Computed values

N on O's site in amorphous In-Zn oxide (In:Zn = 5:1) (at an O site originally bonded to Zn at 1.90 Å, In at 2.09 Å, In at 2.22 Å, Fermi level at the conduction band minimum, against ½N2 and ½O2) was studied in hybrid DFT (HSE06) (remark: a learned potential made the glass; not checked against measurements, and a related check on crystals missed; a single hole may be bound too weakly; one site in one model), where its defect formation energy E^f[X^q] for q = 0 equals 4.50 eV.
Within DFT (r2SCAN), V_Si near the interface of 4H-SiC with SiO2 on both polar c-plane faces (5.8 Å into the 4H-SiC from interface 1, the Si face, (0001), of 4H-SiC against SiO2, at a site bonded to 4 C, Fermi level at the VBM of 4H-SiC, against Si) (remark: one site in one model; the defect moves or rebonds away from this site; not checked against measurements) is found to have an E^f (q = +2) of 4.13 eV, an E^f (q = +1) of 5.10 eV and an E^f (q = 0) of 6.68 eV.
Al/Co-terminated CoAl(110) with adsorbed Co(CH2CHCH2)(CO)2 was studied in r2SCAN+rVV10//rev-vdW-DF2 (remark: the same calculation in rev-vdW-DF2 missed its lab check; the energy of spin polarization is rev-vdW-DF2's; the slab's lower magnetic state isn't used), where its energy of formation from Co(s), CH4(g), H2O(g) and H2(g) equals 5.08 eV.
star-C4 adsorbed on Si-terminated NiSi2(111) (star-C4: three bare carbon atoms around a fourth) was studied in RPBE//rev-vdW-DF2 (remark: the same calculation in rev-vdW-DF2 missed its lab check; the surface itself rearranges), where its reaction energy of formation from gaseous CH4 and gaseous H2 equals 11.77 eV.
Within optB88-vdW//rev-vdW-DF2, COOH* on Cu(111) (remark: the same calculation in rev-vdW-DF2 missed its lab check) is found to have a formation energy referenced to gas-phase H2O, CH4 and H2 of 2.04 eV.
F occupying the oxygen site in amorphous 4:1:1 In-Ga-Zn oxide (at an O site originally bonded to In at 2.05 Å, In at 2.18 Å, In at 2.26 Å, In at 2.46 Å, Fermi level at the conduction band minimum, against ½F2 and ½O2) was studied in hybrid DFT (HSE06) (remark: a learned potential made the glass; not checked against measurements; one site in one model), where its defect formation energy E^f[X^q] for q = +1 equals -1.64 eV and its defect formation energy E^f[X^q] for q = -1 equals 0.72 eV.
Within DFT (r2SCAN), an O vacancy near the interface of amorphous HfO2 on amorphous InGaZnO4 (5.1 Å into the amorphous InGaZnO4 from interface 1, at a site bonded to 2 Ga + 1 In + 1 Zn, Fermi level at the VBM of amorphous InGaZnO4, against O2 molecules) (remark: one site in one model; not checked against measurements) is found to have an E^f (q = +1) of 2.93 eV and an E^f (q = 0) of 4.27 eV.
Within optB88-vdW//rev-vdW-DF2, chain-C6 adsorbed on Si-terminated PtSi(011) (axes b < a < c) (chain-C6: a chain of bare carbon atoms) (remark: the same calculation in rev-vdW-DF2 missed its lab check) is found to have a reaction energy of formation from gaseous CH4 and gaseous H2 of 11.69 eV.
Within hybrid DFT (HSE06), the O-site N dopant in low-density a-InGaZnO4 (4.75 g/cc) (at an O site originally bonded to Ga at 1.81 Å, In at 2.05 Å, In at 2.21 Å, Fermi level at the conduction band minimum, against ½N2 and ½O2) (remark: a learned potential made the glass; not checked against measurements, and a related check on crystals missed; a single hole may be bound too weakly; one site in one model; may include the glass's own relaxation) is found to have a defect formation energy E^f[X^q] for q = 0 of 4.50 eV.
Within DFT (r2SCAN), interstitial O in amorphous In-Ga-Zn-O with an In:Ga:Zn atomic ratio of 3:1:1 (at a site where it rests at charge 0 as a peroxide ion, with O bonded to In at 2.19 Å, In at 2.25 Å, and O bonded to Zn at 2.05 Å, In at 2.23 Å, Fermi level at the conduction band minimum, against ½O2) (remark: a learned potential made the glass; not checked against measurements, and a related check on crystals missed; one site in one model; includes a lasting rearrangement of the glass) is found to have a defect formation energy E^f[X^q] for q = -2 of -0.33 eV.
Within optB88-vdW//rev-vdW-DF2, CCN* on Ir(211) (remark: the same calculation in rev-vdW-DF2 missed its lab check) is found to have a formation energy referenced to gas-phase CH4, NH3 and H2 of 3.46 eV.
Within RPBE//rev-vdW-DF2, NH adsorbed on NH-covered Mo(110) (initial coverage 12.5 per nm²) (1.12 nm² cell) (remark: the same calculation in rev-vdW-DF2 missed its lab check on clean surfaces; the layer rearranges into a higher form than its reference, and a lower one may exist) is found to have a reaction energy of formation from gaseous NH3 and gaseous H2 of 0.10 eV and an adsorption energy relative to that on the clean surface (positive = destabilized) of 1.06 eV.
Within DFT (r2SCAN), interstitial H near the interface of SiO2 on Si0.75Ge0.25(110) strained to Si (5.2 Å into the amorphous SiO2 from interface 2, bonded to 1 O at charge +1, bonded to 1 Si at charge -1, Fermi level at the VBM of Si0.75Ge0.25, against H2 molecules) (remark: one site in one model; its depth differs with its charge; not checked against measurements) is found to have an E^f (q = +1) of 0.98 eV and an E^f (q = -1) of 2.39 eV.
Within hybrid DFT (HSE06), interstitial F in non-crystalline In-Ga oxide of metal ratio In:Ga = 1:2 (mean over 3 sites with 2 Ga around the defect's anion, Fermi level at the conduction band minimum, against ½F2) (remark: a learned potential made the glass; not checked against measurements) is found to have a defect formation energy E^f[X^q] for q = -1 of -3.04 eV.
interstitial molecular N2 in amorphous In-Ga-Zn-O with In:Ga:Zn of 1:2:1 (at a site beside a void where it rests at charge 0 as an N2 molecule, with N bonded to no metal, and N bonded to no metal, Fermi level at the conduction band minimum, against N2 gas) was studied in HSE06 (relaxed in HSE06) (remark: a learned potential made the glass; not checked against measurements; without dispersion; one site in one model; includes a lasting rearrangement of the glass), where its defect formation energy E^f[X^q] for q = 0 equals 1.42 eV.
Within DFT (r2SCAN), an interstitial O2 molecule in amorphous In-Zn oxide (In:Zn = 2:1) (at a site beside a void where it rests at charge 0 as a triplet O2 molecule, with O bonded to Zn at 2.33 Å, and O bonded to Zn at 2.35 Å, Fermi level at the conduction band minimum, against O2 gas) (remark: a learned potential made the glass; not checked against measurements, and a related check on crystals missed; without dispersion; one site in one model; includes a lasting rearrangement of the glass) is found to have a defect formation energy E^f[X^q] for q = -1 of 0.13 eV and a defect formation energy E^f[X^q] for q = -2 of -0.30 eV.
extra H atom at an interstitial site near the amorphous Al2O3/amorphous InGaZn4O7 interface (3.9 Å into the amorphous InGaZn4O7 from interface 2, bonded to 1 O at charge +1, bonded to 1 In + 1 Zn at charge -1, Fermi level at the VBM of amorphous InGaZn4O7, against H2 molecules) was studied in HISS (remark: one site in one model; not checked against measurements), where its E^f (q = 0) equals 2.33 eV.
TiCl2 adsorbed on Si-terminated C54-TiSi2(111) precovered with 13.2 Si per nm² (1.36 nm² cell) was studied in rev-vdW-DF2 (remark: this method missed its lab check on clean surfaces; the search may have missed a lower arrangement of the layer), where its ΔEf (vs. Ti(s), HCl(g), H2(g)) equals -3.82 eV.
Al(CH3CH(CH2)CH3)(N(CH3)2) adsorbed on Al-terminated γ-TiAl(110) was studied in r2SCAN+rVV10//rev-vdW-DF2 (remark: the same calculation in rev-vdW-DF2 missed its lab check; the slab's lower magnetic state isn't used), where its energy of formation from Al(s), CH4(g), NH3(g) and H2(g) equals 2.65 eV.
atomic N adsorbed on Ru(0001) precovered with 1.3 PhEt per nm² (1.59 nm² cell, PhEt: ethylbenzene) was studied in optB88-vdW//rev-vdW-DF2 (remark: the same calculation in rev-vdW-DF2 missed its lab check on clean surfaces), where its reaction energy of formation from gaseous NH3 and gaseous H2 equals -0.40 eV.
Within rev-vdW-DF2, chain-C6 adsorbed on Al-terminated RuAl(100) (chain-C6: a chain of bare carbon atoms) (remark: this method missed its lab check) is found to have a reaction energy of formation from gaseous CH4 and gaseous H2 of 11.48 eV.
Within hybrid DFT (HSE06), N-vacancy defect near the interface between Si2N2O and Si(001) (3.2 Å into the amorphous Si2N2O from interface 2, at a site bonded to 3 Si, Fermi level at the VBM of Si, against N2 molecules) (remark: one site in one model; not checked against measurements) is found to have an E^f (q = +1) of 2.75 eV, an E^f (q = 0) of 4.04 eV and an E^f (q = -1) of 4.92 eV.
Within RPBE//rev-vdW-DF2, CHCHN adsorbed on Al/Ni-terminated NiAl(110) (remark: the same calculation in rev-vdW-DF2 missed its lab check) is found to have a formation energy referenced to gas-phase CH4, NH3 and H2 of 3.95 eV.
Within DD-PBE0, N on O's site in amorphous Ga-Zn oxide (Ga:Zn = 5:1) (at an O site originally bonded to Ga at 1.82 Å, Ga at 1.84 Å, Ga at 1.95 Å, Fermi level at the conduction band minimum, against ½N2 and ½O2) (remark: a learned potential made the glass; not checked against measurements, and a related check on crystals missed; one site in one model; may include the glass's own relaxation; includes a lasting rearrangement of the glass) is found to have a defect formation energy E^f[X^q] for q = +1 of 5.61 eV.
adsorbed W(CO)5 on Si-terminated tetragonal WSi2(112) was studied in rev-vdW-DF2 (remark: this method missed its lab check), where its energy of formation from W(s), CH4(g), H2O(g) and H2(g) equals 8.50 eV.
SiI2CH3(ads) on hex. MoSi2(10-11) (Si-term.) was studied in rev-vdW-DF2 (remark: this method missed its lab check; the surface itself rearranges), where its formation energy (gas-phase reference states: CH4, SiH4, HI, H2) equals -2.42 eV.
Within optB88-vdW//rev-vdW-DF2, Co(CH3NC(CH3)NCH2) adsorbed on Co/Si-terminated CoSi(100) precovered with 6.8 SiCl per nm² (1.17 nm² cell) (remark: the same calculation in rev-vdW-DF2 missed its lab check on clean surfaces; the layer has a lower arrangement that the search missed) is found to have an energy of formation from Co(s), CH4(g), NH3(g) and H2(g) of 4.01 eV.
Within RPBE//rev-vdW-DF2, Ta(CH3)Cl2 adsorbed on the (10-12) facet of TaSi2 with Si as the terminating layer (remark: the same calculation in rev-vdW-DF2 missed its lab check; the surface itself rearranges) is found to have an energy of formation from Ta(s), CH4(g), HCl(g) and H2(g) of -1.49 eV.
fluorine incorporated in place of oxygen in an amorphous In-Zn-O network (In-to-Zn ratio of 1 to 1) (at an O site originally bonded to Zn at 1.97 Å, In at 2.17 Å, In at 2.17 Å, In at 2.22 Å, Fermi level at the conduction band minimum, against ½F2 and ½O2) was studied in HISS (remark: a learned potential made the glass; not checked against measurements; one site in one model), where its defect formation energy E^f[X^q] for q = +1 equals -1.15 eV.
Within optB88-vdW//rev-vdW-DF2, NH2 adsorbed on Si-terminated MnP-type RhSi(011) (axes b < a < c) (remark: the same calculation in rev-vdW-DF2 missed its lab check) is found to have a reaction energy of formation from gaseous NH3 and gaseous H2 of -0.95 eV.
Within RPBE//rev-vdW-DF2, Mo(N(CH3)2)2 adsorbed on Mo/N-terminated β-Mo2N(001) (remark: the same calculation in rev-vdW-DF2 missed its lab check) is found to have an energy of formation from Mo(s), CH4(g), NH3(g) and H2(g) of 4.81 eV.
Within PBEsol on r2SCAN geometries, a neutral N vacancy defect in tetragonal AlTiN2 (I41/amd) (an ordered alloy) (remark: not checked against measurements) is found to have a formation energy referenced to N2 of 3.79 eV.